According to r²SCAN ΔSCF on r²SCAN+rVV10 geometries, a surface Cu atom (bonded to 9 Cu, and to Cl of the adsorbate; level with the adsorbate-free surface's top heavy atom; one of 4 alike) beside intact adsorbed MoCl5 on clean Cu(111) surface (surface coverage 1.14 nm⁻²) (remark: its lab check passed, but had no case like this) has an initial-state contribution to the Cu 2p3/2 core-level shift relative to the substrate peak of -0.35 eV.